| Compound | Symmetry | Theory | Result |
|---|---|---|---|
| BaGdAuSe<sub>3</sub> | Cmcm, No. 63 | DFT (r2SCAN) | largest spin moment on one atom 7.014 μB |
| WC-type VN | - | DFT (r2SCAN) | density of states within about 0.4 eV of the Fermi level 0.196 states/eV per atom |